First-principles data

Formula	Space group	Case	Method	Surface energy [J m⁻²]
rhombohedral Cd2HgO3 (11-20)	No. 166	t_film = 3.4 Å	DFT-r2SCAN	0.60